[r2SCAN] amorphous In-Ga oxide (In:Ga = 1:2), O atom (bonded to 1 In and 2 Ga; 2.99 Å from the defect) at an O vacancy holding one H (charge -1; as H on metal; the missing O was bonded to 1 In and 2 Ga; nearest metals Ga at 1.7 Å, Ga at 1.9 Å, In at 2.2 Å, In at 3.2 Å and Ga at 3.5 Å) (remark: such values missed their lab check; a learned potential made the glass; the structure isn't a minimum in HSE06; metals trap two of the electrons, and in HSE06 such forms are almost never as stable as charge +1): quadrupole coupling C_Q of ¹⁷O = -4.66 MHz, field-gradient asymmetry η = 0.88
[LAK on r2SCAN geometries] amorphous Ga-Zn oxide (Ga:Zn = 1:2), O atom (bonded to 1 Ga and 3 Zn; to 1 Ga and 2 Zn without the defect; 3.61 Å from the defect) at an O vacancy (charge +2; the missing O was bonded to 3 Zn; nearest metals Zn at 1.8 Å, Zn at 1.9 Å, Ga at 3.0 Å, Ga at 3.1 Å and Ga at 3.2 Å) (remark: such values missed their lab check; a learned potential made the glass; includes a lasting rearrangement of the glass): quadrupole coupling C_Q of ¹⁷O = 3.43 MHz
[HSE06 on r2SCAN geometries] amorphous oxide with a metal composition of In:Ga:Zn = 1:2:1, O atom (neighbours Ga at 1.75 Å (which has 3 O), Zn at 1.98 Å (4 O), In at 2.25 Å (6 O); 3.41 Å from the defect) at an O vacancy (charge +2; the missing O was bonded to 2 In and 1 Ga; nearest metals Ga at 2.4 Å, In at 2.4 Å, In at 2.4 Å, Zn at 3.0 Å and In at 3.6 Å) (remark: such values missed their lab check; a learned potential made the glass): quadrupole coupling C_Q of ¹⁷O = -5.30 MHz, field-gradient asymmetry η = 0.85
[HSE06 on r2SCAN geometries] non-crystalline In-Ga oxide of metal composition In:Ga = 1:5, O atom (bonded to 2 Ga; 3.11 Å from the defect) at an O vacancy (charge +2; the missing O was bonded to 2 Ga; nearest metals Ga at 2.7 Å, Ga at 2.7 Å, Ga at 2.9 Å, Ga at 2.9 Å and Ga at 3.4 Å) (remark: such values missed their lab check; a learned potential made the glass; includes a lasting rearrangement of the glass): quadrupole coupling C_Q of ¹⁷O = -6.58 MHz
[HSE06 on r2SCAN geometries] non-crystalline Ga-Zn oxide of metal composition Ga:Zn = 5:1, O atom (bonded to 3 Ga; 2.86 Å from the defect) at an O vacancy holding two H (charge 0; as two H on metals; the missing O was bonded to 3 Ga; nearest metals Ga at 1.8 Å, Ga at 2.1 Å, Ga at 2.2 Å, Ga at 3.1 Å and Zn at 3.4 Å) (remark: such values missed their lab check; a learned potential made the glass): quadrupole coupling C_Q of ¹⁷O = 5.40 MHz
[LAK on r2SCAN geometries] non-crystalline Ga-Zn oxide of metal composition Ga:Zn = 2:1, O atom (bonded to 2 Ga and 1 Zn; 1.63 Å from the defect) at an O vacancy with one H 3.4 Å away (charge +1; as H on metal; the missing O was bonded to 2 Ga and 1 Zn; the metals nearest to the vacant site are Ga at 1.7 Å, Ga at 2.0 Å, Zn at 2.1 Å, Ga at 3.3 Å and Zn at 3.4 Å) (remark: such values missed their lab check; a learned potential made the glass): quadrupole coupling C_Q of ¹⁷O = 5.46 MHz
[LAK on r2SCAN geometries] amorphous oxide with a metal composition of In:Ga:Zn = 1:4:1, O atom (neighbours Ga at 1.82 Å (which has 4 O), In at 2.11 Å (5 O), In at 2.35 Å (5 O); 2.78 Å from the defect) at interstitial H (charge -1; as H on metal; nearest metals Ga at 1.6 Å, Ga at 2.1 Å, In at 3.1 Å, Ga at 3.3 Å and Ga at 3.4 Å) (remark: such values missed their lab check; a learned potential made the glass; usually not the lowest form at this charge; includes a lasting rearrangement of the glass): quadrupole coupling C_Q of ¹⁷O = 4.62 MHz, field-gradient asymmetry η = 0.54
[r2SCAN] amorphous Ga-Zn oxide (Ga:Zn = 1:1), O atom (bonded to 2 Ga and 1 Zn; 2.20 Å from the defect) at an O vacancy holding one H (charge -1; as H on metal; the missing O was bonded to 2 Ga and 2 Zn; nearest metals Ga at 1.1 Å, Ga at 1.7 Å, Zn at 2.3 Å, Zn at 2.4 Å and Zn at 3.5 Å) (remark: such values missed their lab check; a learned potential made the glass; metals trap two of the electrons): quadrupole coupling C_Q of ¹⁷O = 5.70 MHz, field-gradient asymmetry η = 0.62
[HSE06 on r2SCAN geometries] non-crystalline In-Zn oxide of metal composition In:Zn = 2:1, O atom (bonded to 4 In; 3.10 Å from the defect) at an O vacancy (charge +2; the missing O was bonded to 3 In; nearest metals In at 2.0 Å, In at 2.3 Å, Zn at 3.3 Å, In at 3.3 Å and In at 3.6 Å) (remark: such values missed their lab check; a learned potential made the glass; the structure isn't a minimum in HSE06; includes a lasting rearrangement of the glass): quadrupole coupling C_Q of ¹⁷O = -2.19 MHz
[LAK on r2SCAN geometries] amorphous oxide with a metal composition of In:Ga:Zn = 3:2:1, O atom (bonded to 3 In; 3.18 Å from the defect) at an O vacancy (charge +2; the missing O was bonded to 3 In and 1 Ga; nearest metals In at 2.3 Å, In at 2.4 Å, Ga at 2.4 Å, In at 2.5 Å and Ga at 3.7 Å) (remark: such values missed their lab check; a learned potential made the glass): quadrupole coupling C_Q of ¹⁷O = 4.40 MHz
[r2SCAN] amorphous oxide with a metal composition of In:Ga:Zn = 10:1:1, O atom (neighbours In at 2.05 Å (which has 4 O), Zn at 2.08 Å (5 O), In at 2.20 Å (6 O), In at 2.26 Å (6 O); 1.77 Å from the defect) at an O vacancy (charge +2; the missing O was bonded to 4 In; nearest metals In at 2.0 Å, In at 2.2 Å, In at 2.3 Å, In at 2.3 Å and Ga at 3.4 Å) (remark: such values missed their lab check; a learned potential made the glass): quadrupole coupling C_Q of ¹⁷O = -2.50 MHz, field-gradient asymmetry η = 0.68
[r2SCAN] amorphous oxide with a metal composition of In:Ga:Zn = 2:1:3, O atom (bonded to 2 In and 2 Zn; to 2 In and 1 Zn without the defect; 3.02 Å from the defect) at interstitial H (charge -1; as a hydroxyl; nearest metals Zn at 2.5 Å, Zn at 2.5 Å, In at 2.7 Å, Ga at 2.7 Å and Zn at 3.2 Å) (remark: such values missed their lab check; a learned potential made the glass; it may ionize in a larger cell; metals trap two of the electrons, and in HSE06 such forms are almost never as stable as charge +1): quadrupole coupling C_Q of ¹⁷O = 2.82 MHz, field-gradient asymmetry η = 0.46
[r2SCAN] Ga2O3 in the amorphous state, O atom (bonded to 3 Ga; 2.76 Å from the defect) at interstitial H (charge -1; as H on metal; nearest metals Ga at 1.5 Å, Ga at 2.5 Å, Ga at 2.8 Å, Ga at 3.2 Å and Ga at 3.4 Å) (remark: such values missed their lab check; a learned potential made the glass; usually not the lowest form at this charge): quadrupole coupling C_Q of ¹⁷O = 6.82 MHz, field-gradient asymmetry η = 0.45
[HSE06 on r2SCAN geometries] amorphous oxide with a metal composition of In:Ga:Zn = 2:3:1, O atom (bonded to 1 In and 2 Ga; 2.88 Å from the defect) at an O vacancy holding two H (charge 0; as two H on metals; the missing O was bonded to 1 In and 2 Ga; nearest metals Ga at 2.0 Å, In at 2.1 Å, Ga at 2.5 Å, In at 3.0 Å and Ga at 3.4 Å) (remark: such values missed their lab check; a learned potential made the glass): quadrupole coupling C_Q of ¹⁷O = 4.75 MHz
[r2SCAN] non-crystalline In-Ga oxide of metal composition In:Ga = 2:1, O atom (bonded to 2 In and 1 Ga; to 3 In and 1 Ga without the defect; 1.81 Å from the defect) at interstitial H (charge -1; as a hydroxyl; nearest metals In at 2.4 Å, In at 2.5 Å, In at 2.5 Å, In at 2.9 Å and Ga at 3.2 Å) (remark: such values missed their lab check; a learned potential made the glass; it may ionize in a larger cell; metals trap two of the electrons, and in HSE06 such forms are almost never as stable as charge +1; includes a lasting rearrangement of the glass): quadrupole coupling C_Q of ¹⁷O = 4.19 MHz, field-gradient asymmetry η = 0.88
[r2SCAN] non-crystalline In-Zn oxide of metal composition In:Zn = 5:1, O atom (bonded to 3 In; 3.30 Å from the defect) at an O vacancy holding one H (charge -1; as H on metal; the missing O was bonded to 3 In; nearest metals In at 1.7 Å, In at 1.9 Å, In at 2.3 Å, Zn at 3.0 Å and In at 3.8 Å) (remark: such values missed their lab check; a learned potential made the glass; it may ionize in a larger cell; metals trap two of the electrons, and in HSE06 such forms are almost never as stable as charge +1; the sign means little, as η is near 1): quadrupole coupling C_Q of ¹⁷O = -4.74 MHz, field-gradient asymmetry η = 0.95